DFT results

alpha-cristobalite SiO₂ (101) surface carrying 4.9 × 10¹⁴ single silanols/cm², band of the umbrella of CH3 bonded to N (2 modes per cell) at the reacting site after the step O-Hf(C5H5)(NMe2)2* → O-HfH(C5H5)(NMe2)* + MeN=CH2 (earlier: HfCp(NMe2)3 binds at O-H and loses NMe2 as HNMe2), 1.6 nm² cell
functional: r2SCAN+rVV10
remark: not checked against measurements; the product may have lower forms
IR band intensity per simulation cell (electric field along the surface normal): 0.7 km/mol

bare molybdenum(110), trimethylgallium adsorbed on a full inhibitor layer of butanethiol (bound by BuSH → C4H9S* + ½ H2; 5.9 per nm²), less one molecule per cell,, 1.54 nm² cell, gas at 10 Pa
functional: transition-state theory on r2SCAN+rVV10
remark: not checked against measurements; with estimated vibrations
log10(θ) at adsorption-desorption equilibrium for the intact molecule, 250 °C, reactions ignored: -9.3

I-covered Co(0001) (1.2 I atoms per nm² on the terrace), etch step *CoI + *I → CoI2(g) (the Co is an adatom, and takes I from the terrace), 0.84 nm² cell
functional: r2SCAN+rVV10
remark: not checked against measurements
activation energy Ea: 0.07 eV
transition-state energy relative to the adsorbed products: 0.05 eV

aqueous cleavage of the B-O bond of B(OH)2-OPO(OH)2 (a cluster model of borophosphosilicate glass) by water (helped by H3PO4), 3 further explicit waters, etchant at 1 mol/L, associative path
functional: ωB97M-V/SMD//B3LYP-D4
remark: this method missed its lab check; the change with temperature is unreliable
effective activation Gibbs energy at 80 °C (maximum rise above the lowest preceding minimum, reactants included): 34.9 kJ mol⁻¹
log10(k_Eyring/s⁻¹) per bond at 80 °C with 1 mol/L etchant: 7.7
effective activation Gibbs energy at 160 °C (maximum rise above the lowest preceding minimum, reactants included): 54.0 kJ mol⁻¹
log10(k_Eyring/s⁻¹) per bond at 160 °C with 1 mol/L etchant: 6.4

Cu grown pseudomorphically on Co(0001)
functional: RPBE
remark: the same calculation in r2SCAN+rVV10 missed its lab check on wetting
differential formation energy per atom of monolayer 1, unstrained bulk metal reference (wetting if negative): -0.11 eV
formation energy per atom of monolayer 2 relative to the unstrained bulk metal: 0.00 eV
formation energy per atom of monolayer 3 relative to the unstrained bulk metal: 0.01 eV
change in surface energy on adding the first monolayer, relative to the bulk metal: -0.32 J m-2
binding energy per atom of the first monolayer relative to free atoms (positive = bound): 3.15 eV
energy per film atom to move the first monolayer from on top of the substrate to just below its top layer: 0.45 eV

gaseous Mo(NtBu)(NH2)2, name: diamido(tert-butylimido)molybdenum
functional: ωB97X-D3(BJ)
remark: a ground state's spin is unsure
ZPVE: 4.822 eV

tetragonal (P42/nmc) ZrO2 with Y on 12.5% of the cation sites and compensating vacancies on 3.12% of the O sites, clamped to the polar phase's (111) plane at -2% biaxial strain, in its own lowest orientation, one quasi-random Zr28Y4O62 cell
functional: r2SCAN meta-GGA
remark: not checked against measurements; the tetragonal cell is distorted, and is tetragonal only on average
shortest lattice parameter of the pseudocubic cell: 5.136 Å
middle pseudocubic lattice parameter: 5.137 Å
longest cell edge in the pseudocubic setting: 5.143 Å

isolated neutral Ar–Ca atom pair, lowest electronic state found, relative to the separate atoms
functional: scalar-relativistic CCSD(T)
remark: not checked against measurements
interaction energy at a separation of 1.1 Å: 67.92 eV
interaction energy at a separation of 1.2 Å: 48.96 eV
interaction energy at a separation of 1.3 Å: 35.32 eV
interaction energy at a separation of 1.4 Å: 25.60 eV
interaction energy at a separation of 1.5 Å: 18.48 eV
interaction energy at a separation of 1.6 Å: 13.25 eV

HfO₂/SiO₂ gate stack on Si(001), O vacancy (charge 0; 2.2 Å into the amorphous SiO2 from the Si/SiO2 interface at the channel's lower face; nearest its centre are Si at 1.3 Å, Si at 1.3 Å and O at 2.1 Å) in a stack
functional: PBEsol on HSE06 geometries
remark: atoms' shifts narrowly missed their lab check; one small model of the interface
initial-state ΔBE(Si 2p) due to the defect (avg. of 2 atoms, 1.3 Å from defect center): -0.22 eV
defect-induced initial-state O 1s core-level shift for one atom 2.1 Å from the defect center: 0.09 eV
change in O 1s binding energy on introducing the defect (initial-state model, single atom, lower in value of 2 kinds of site 2.4 Å from the defect centre): -0.04 eV
defect-induced initial-state O 1s binding-energy shift for one atom 2.4 Å from the defect center (higher-valued of 2 site types at that distance): 0.05 eV
initial-state ΔBE(O 1s) due to the defect (avg. of 2 atoms, 2.5 Å from defect center): 0.00 eV
defect-induced initial-state O 1s core-level shift for one atom 2.7 Å from the defect center: -0.05 eV

gaseous [AlH3]2, name: aluminium trihydride dimer
functional: r2SCAN-D4//ωB97X-D3(BJ)
remark: this method's mean absolute error is over its lab check's limit
VIE: 10.33 eV

amorphous InGaZnO₄ (a-InGaZnO₄), Zn atom (bonded to 4 O; 3.13 Å from the defect) at an O vacancy (charge 0; the missing O was bonded to 3 In and 1 Zn; nearest metals In at 1.5 Å, In at 2.0 Å, In at 2.4 Å, Zn at 2.5 Å and Zn at 3.1 Å)
functional: r2SCAN meta-GGA
remark: such values missed their lab check; a learned potential made the glass
⁶⁷Zn quadrupole coupling constant (C_Q): -16.4 MHz
electric-field-gradient (EFG) asymmetry η: 0.52

polar Pca2₁ phase of Hf₀.₅Zr₀.₅O₂ with 6.25 cat.% Ce, (111) film at 0% biaxial strain, one quasi-random Hf15Zr15Ce2O64 cell, uniform polarization reversal with the polar and spacer layers swapping roles
functional: r2SCAN meta-GGA
remark: not checked against measurements
polarization reversal barrier: 50.6 meV per formula unit
ΔE between final and initial polarization states, E_final − E_initial, with dopants kept on their original sites: -0.3 meV per formula unit
half the switched polarization along c: 49.2 μC/cm²

adsorbed TiBr₄ on hydroxylated anatase-TiO₂(001), 4.7 terminal OH/nm², coverage 0.78 per nm², intact
functional: r2SCAN+rVV10
remark: the real surface's reconstruction is left out
shortest Br-Ti bond length between adsorbate and surface: 2.75 Å
shortest Ti-O bond length between adsorbate and surface: 1.83 Å
O-H(surf)···Br hydrogen bond length (shortest, H···Br): 2.49 Å
largest Br-Ti bond length change, adsorbed minus free molecule: 0.206 Å

bond scission in CHNH* to give CH* and NH* on ZrSi₂(021) with Si termination (axis convention c < a < b)
functional: harmonic transition-state theory on r2SCAN+rVV10//rev-vdW-DF2
remark: the same calculation in rev-vdW-DF2 missed its lab check on barriers
base-10 logarithm of the forward reaction rate constant in s⁻¹ at 200 °C: 4.4
base-10 logarithm of the forward reaction rate constant in s⁻¹ at 300 °C: 5.9
base-10 logarithm of the forward reaction rate constant in s⁻¹ at 400 °C: 6.9
log10(k_rev/s⁻¹) at 300 °C, per site at unit coverages: -6.6

(0001) surface of β-Si₃N₄ terminated by NH₂ (6.0 nm⁻²) and NH (6.0 nm⁻²), etch step (*N)HfF3 + H2O(g) → *NH + HfF3(OH)(g) (H2O breaking the last Hf-N back bond; once the site has reacted with 2 HF; Hf in place of the reacting Si atom; the site also has a dative bond to *NH2), 1.50 nm² cell
functional: r2SCAN+rVV10
zero-point energy correction to the barrier relative to the adsorbed reactant: -0.08 eV
change in zero-point energy from the separated reactants to the transition state: 0.02 eV
vibrational zero-point correction to ΔE_ads of the unreacted molecule: 0.11 eV
zero-point vibrational energy (ZPVE) correction to the reaction energy, with reactants and products at infinite separation: -0.02 eV

sapphire (Al₂O₃), In dopant on an Al site, charge 0
functional: r2SCAN meta-GGA
net Bader charge of one aluminum atom located 3.7 Å from the centre of the defect: 2.51 e
O Bader charge averaged over 3 atoms located 4.2 Å from the center of the defect: -1.67 e
O Bader charge averaged over 2 atoms located 5.0 Å from the center of the defect: -1.68 e

dissociative attachment process e + SnFBr₂ → F⁻ + SnBr₂ in the gas phase
functional: CCSD(T)//ωB97X-D3(BJ)
remark: not checked against measurements
minimum energy thermochemically required for the reaction at 0 K: -0.37 eV

amorphous InGaZnO_x (In/Ga/Zn molar ratio 3/1/1), O atom (bonded to 2 In and 1 Ga at 1.84 to 2.16 Å), defect-free, quenched sample 4
functional: r2SCAN with semicore states
remark: such values missed their lab check; a learned potential made the glass
¹⁷O quadrupolar coupling constant C_Q: 4.80 MHz

near-interfacial H_i defect in the a-HfO₂/single-layer MoS₂ heterostructure, 5.9 Å into the amorphous HfO2 from interface 2, bonded to 1 O at charge +1, bonded to 2 Hf at charge -1, Fermi level at the VBM of monolayer MoS2, against H2 molecules
functional: HISS
remark: one site in one model; not checked against measurements
defect formation energy E_f for q = -1: 4.09 eV

Si0.5Ge0.5(100)-(2×1), with one Cl on each dimer atom versus amorphous SiO2 with 4.1 OH per nm², initial uptake of BCl3 with no inhibitor, precursor at 10 Pa
functional: transition-state theory on rev-vdW-DF2//r2SCAN+rVV10 (no better than guessing on published processes)
remark: this method missed its lab check on sticking probabilities; first steps on ideal surfaces, not a film's selectivity; one patch of a glass that a learned potential made; the limits are for a further step that takes 1 s or no time; the slab has a lower form; this approach missed its lab check on selectivity
low end of the range for log10 of the rate of uptake on Cl-capped SiGe normalised to that on SiO₂ at 400 °C: -22.9
low end of the range for log10 of the rate of uptake on Cl-capped SiGe normalised to that on SiO₂ at 500 °C: -21.6
low end of the range for log10 of the rate of uptake on Cl-capped SiGe normalised to that on SiO₂ at 600 °C: -20.6
log10 uptake rate ratio (Cl-terminated SiGe over SiO₂, 400 °C, upper bound): -14.3
log10 uptake rate ratio (Cl-terminated SiGe over SiO₂, 500 °C, upper bound): -12.4
log10 uptake rate ratio (Cl-terminated SiGe over SiO₂, 600 °C, upper bound): -10.9

surface reaction cyclo[CH(SiCl₂)CHCHCHCH](ads) → Cp(ads) + SiCl₂(ads) on tetragonal MoSi₂(112) with Si termination
functional: rev-vdW-DF2
stretched Si-C bond length in the TS geometry (bond breaking): 2.40 Å
magnitude of the TS imaginary frequency with the slab atoms held fixed: 231 1/cm
transition-state net Bader charge of the adsorbate: -1.68 e
ΔZPE‡ (forward): -0.06 eV

F interstitial at the asymmetric 70° (10 6̄ 4̄ 1)/(8 6̄ 2̄ 9̄) grain boundary in hcp Ru, site ranked 26 of 79 from the most stable by a learned potential, 0.99 solute atoms per nm²
functional: r2SCAN + Landauer transport
remark: this method missed its lab check on pure metals' clean boundaries; it moved off that site as it relaxed
ΔRA relative to the clean boundary: 0.095 fΩ m²
area-normalized resistance: 0.855 fΩ m²
average electron reflection coefficient, incident from the (10 6̄ 4̄ 1) grain: 54.7 %
average electron reflection coefficient, incident from the (8 6̄ 2̄ 9̄) grain: 60.2 %
specific Landauer conductance (per unit area): 0.6717 ×10¹⁵ S/m²

AlI₃* + ScBr₃* → AlBrI₃* + ScBr₂* on Al₃Sc(111) (Al/Sc termination)
functional: r2SCAN+rVV10//rev-vdW-DF2
remark: this method puts whole depositions too far uphill
reaction energy with each species adsorbed separately: 1.56 eV

wurtzite GaN (P63mc), vacancy of Ga next to a vacancy of N, charge -1, spin 1/2, about C1 symmetry, nucleus: Ga with 4 N at 1.93 to 1.95 Å, 1.93 Å from the atom with the most spin
functional: HSE06 hybrid DFT
remark: the isotropic part lacks core polarization
A_iso(⁶⁹Ga): -95.7 MHz
⁶⁹Ga anisotropic hyperfine parameter b (A∥ = a + 2b): 3.37 MHz

Ru(cyclo[CCHCHCHCHCH])(chd) adsorbed on Ru/Si-terminated CsCl-type RuSi(110), chd: 1,3-cyclohexadiene
functional: rev-vdW-DF2
q_Bader(ads): -0.29 e
ΔWF on adsorption, 1.7 nm² per adsorbate: -0.81 eV
maximum harmonic vibrational wavenumber of the adsorbate: 3095 1/cm

scission of surface-bound CCCO into surface-bound C2 and CO on Rh(211)
functional: harmonic transition-state theory on RPBE//rev-vdW-DF2
base-10 logarithm of the forward reaction rate constant in s⁻¹ at 200 °C: 8.1
base-10 logarithm of the forward reaction rate constant in s⁻¹ at 300 °C: 9.0
base-10 logarithm of the forward reaction rate constant in s⁻¹ at 400 °C: 9.7
log10(k_rev/s⁻¹) at 300 °C, per site at unit coverages: 2.2

Si₂₂C₂₂O₃₃H₆₆ model of organosilicate glass (SiCOH) with a methyl-to-silicon ratio of 1, reaction Si-CH3 + HF → Si-F + CH4 of one molecule with one Si-CH3 bond, at one 1.84 Å bond picked as typical, with the attacked Si bonded to 3 O and 1 C, and the leaving C to 3 H and 1 Si at angles of 110°, 111° and 113° to the bond, at the transition state
functional: r2SCAN+rVV10
remark: the glass is a bond-switching model
imaginary frequency (rest of the glass fixed): 630 1/cm
d(Si–C) between the attacked and leaving atoms: 2.11 Å
interatomic distance from the attacked Si center to the F of the reacting molecule: 1.99 Å
distance between the attacking molecule's fluorine and the transferring hydrogen: 1.25 Å
distance d(C–H) between the leaving and transferred atoms: 1.28 Å

gas-phase ion-pair formation e⁻ + Si(CH2Ph)F3 → SiF3⁻ + CH2Ph⁺ + e⁻
functional: ωB97M-V//ωB97X-D3(BJ)
remark: not checked against measurements
minimum energy thermochemically required for the reaction at 0 K: 8.46 eV

CpH adsorbed on Si-terminated PtSi(011) (axes b < a < c)
functional: RPBE//rev-vdW-DF2
remark: the same calculation in rev-vdW-DF2 missed its lab check on binding energies
free energy of adsorption with harmonic vibrational contributions at 200 °C and 10 Pa: 0.25 eV
free energy of adsorption with harmonic vibrational contributions at 300 °C and 10 Pa: 0.53 eV
free energy of adsorption with harmonic vibrational contributions at 400 °C and 10 Pa: 0.81 eV

clean AlN(10-10), reaction NH3(g) → NH2* + H* (dissociative adsorption; NH2 goes to the Al atom and H to the N atom) at two bonded surface atoms (bare Al and bare N), 1.23 nm² cell
functional: RPBE//r2SCAN+rVV10
remark: r2SCAN+rVV10 missed its lab check on barriers
activation energy with respect to the adsorbed reactant: 0.73 eV
saddle-point energy relative to the separated reactants: -0.65 eV
reverse barrier: 1.29 eV

gaseous XeF4, name: xenon tetrafluoride
functional: ωB97M-V without VV10//ωB97X-D3(BJ)
μ_tot: 0.00 D

isolated neutral Pd–Pb atom pair, lowest electronic state found, relative to the separate atoms
functional: scalar-relativistic Hartree-Fock
remark: not checked against measurements
interaction energy at a separation of 0.4 Å: 8375.0 eV
interaction energy at a separation of 0.45 Å: 5854.8 eV
interaction energy at a separation of 0.5 Å: 4228.3 eV
interaction energy at a separation of 0.6 Å: 2367.9 eV
interaction energy at a separation of 0.7 Å: 1373.4 eV
interaction energy at a separation of 0.8 Å: 815.9 eV